Mg_Ru in trigonal SrRu2O6 in #162 (16.7% Mg doping) was studied in r2SCAN, where its unit cell dimension a equals 5.220 Å, its unit cell dimension c equals 5.203 Å, its mean distance between the dopant and its 6 nearest neighbours equals 2.062 Å and its volumetric strain based on volume per atom equals -0.096 %.

Within r2SCAN, neutral Xe_i in trigonal strontium phosphide (Sr3P2) in #164 (30-atom host supercell, P-rich regime) (remark: doubtful: it relaxed to a cell whose proportions differ from the given one's by over 8%) is found to have a formation energy E_f of 2.58 eV.

Within optB88-vdW, a (010) slab of orthorhombic magnesium orthosilicate (Mg2SiO4) in #70 (t_film = 9.3 Å) (remark: doubtful: it includes the strain energy of another functional's geometry) is found to have a surface energy per unit area of 1.05 J/m^2.

Within HSE06, Cd8S7Se in P3m1 is found to have a computed maximum gap around the Fermi energy of 1.789 eV and a computed E_LUMO − E_HOMO of 1.789 eV.

Si_O in O1-nickel dioxide in #164 (site fraction 1/18) was studied in HSE06+D3, where its unit cell dimension a equals 2.794 Å, its unit cell dimension c equals 4.282 Å, its mean distance between the dopant and its 3 nearest neighbours equals 1.689 Å and its volumetric strain based on volume per atom equals -3.590 %.

Within MS1, a neutral Y interstitial in YPd4P2 in P42/mnm (28-atom cell) is found to have a N(E) within ~0.4 eV of EF of 0.390 states/eV per atom.

Within WC, the (0001) surface of NiSnO3 in R-3 (9.2 Å film) is found to have a net magnetic moment μ of 0.40 μB/atom.

A (110)-oriented film of PdNi4 (around 8 Å thick, {210} surface in the parent cubic setting, substitutional Co on the outermost Ni sites) was studied in HSE06, where its electron work function equals 4.07 eV.

The (11-20) surface of Ti2Ir3Sn2 in R3m (8.8 Å film) was studied in BEEF-vdW, where its N(E) within ~0.2 eV of EF equals 0.545 states/eV per atom.

The (010) surface of Hf3Rh2CuGaAl2 in Amm2 (12.4 Å film) was studied in LDA, where its N(E) within ~0.2 eV of EF equals 0.596 states/eV per atom.

A (110) slab of monoclinic TaW5 in #12 (t_film = 12.0 Å) was studied in PET-OMat-S (machine-learned potential), where its surface energy per unit area equals 3.54 J/m^2.

Within r2SCAN+D3(BJ), neutral Ti_Al in tetragonal Ti5Ru4Al in #123 (supercell of 40 atoms) is found to have a N(E) within ~0.4 eV of EF of 0.425 states/eV per atom.

Nb4GaSb2 in I4/mcm was studied in HSE06, where its N(E) within ~0.4 eV of EF equals 0.311 states/eV per atom.

A 2D sheet of monoclinic TiSnPtS6 in #8 (1-layer) was studied in LDA, where its ionization potential equals 6.33 eV.

Within PBEsol, monoclinic In7N2P3As2 in #8 is found to have a formation energy of -0.05 eV/atom.

Within N12, a (11-20) slab of rhombohedral potassium hexafluoroplatinate(V) (KPtF6) in #148 (t_film = 3.7 Å) is found to have an electron work function of 8.37 eV.

Y3Cu3AlIn2 in Amm2 was studied in PET-OMat-S (machine-learned potential), where its formation energy equals -0.44 eV/atom.

Within r2SCAN, a (10-10) slab of trigonal PdNiIn3 in #164 (t_film = 15.4 Å) is found to have a N(E) within ~0.2 eV of EF of 0.383 states/eV per atom.

Within r2SCAN, a (101)-oriented film of NbIr (about 9 Å thick, with vanadium in place of the outermost niobium) (remark: doubtful) is found to have an electron work function of 4.59 eV.

Within r2SCAN, N substituting for O (site 8 of 8) in HfTiSi2O8 in Pm (1 in 32) is found to have a net spin magnetization integrated over the cell of 1 μ_B and a maximum spin magnetic moment on a single atom of 0.669 μ_B.

P substituting for S (next to 1 Mg and 3 Mn) in Mg2CrMn3S8 in R-3m (1 in 16) was studied in r2SCAN+rVV10, where its substitution energy equals 1.53 eV.

tetragonal YZrGe in #139 was studied in r2SCAN+SOC, where its N(E) within ~0.2 eV of EF equals 1.070 states/eV per atom.

Within r2SCAN+D3(BJ), a 2D sheet of rhombohedral tin arsenide (SnAs) in #160 (3L) is found to have a cleavage energy Ecl of 0.34 J/m^2.

Within r2SCAN, rhombohedral perovskite lanthanum manganite is found to have a net magnetic moment μ of 0.80 μB/atom.

Within r2SCAN, a (11-20) slab of hexagonal BaPtZn in #194 (t_film = 6.6 Å) is found to have an electron work function of 2.88 eV.

Within r2SCAN+SOC, monoclinic Ti2Co3IrPt2 in #12 (remark: doubtful) is found to have a N(E) within ~0.4 eV of EF of 0.567 states/eV per atom, a maximum spin magnetic moment on a single atom of 1.608 μ_B and a maximum absolute local orbital moment of 0.067 μ_B.

Within PBEsol, Ta_W in double perovskite barium zinc tungstate (site fraction 1/4) (remark: doubtful) is found to have a net spin magnetization integrated over the cell of 0.998 μ_B.

Sn_As in hexagonal Ti4AuAsN2 in #187 (site fraction 1/4) was studied in optB88-vdW, where its N(E) within ~0.4 eV of EF equals 0.606 states/eV per atom.

Within PBEsol, cubic cadmium(II) oxide (CdO) in #225 is found to have a unit cell dimension a of 4.690 Å, a ρ of 8.267 g/cc, a nearest-neighbor distance averaged over all atoms of 2.345 Å and a mean separation ⟨d⟩ between cadmium and its 6 closest neighbors of 2.345 Å. When it is measured, a = 4.69 Å (sodium chloride structure, 298 K) and the density is 8.2386 g/cm³ (rock salt, 300 K, X-ray density).

Within PBEsol, neutral H_i in hexagonal CaYPd6 in #187 (24-atom cell, chemical potentials of the pure elements) is found to have a formation energy E_f of -0.77 eV.

A 2D sheet of monoclinic SbSeO in #5 (2L) was studied in r2SCAN+D3(BJ) (remark: doubtful), where its orientationally averaged effective hole mass (harmonic average) equals 0.965 m0.

Within HSEsol, the (010) surface of CaYAgS3 in P21/m (7.8 Å film) (remark: doubtful: it includes the strain energy of another functional's geometry) is found to have a surface energy per unit area of 0.77 J/m^2.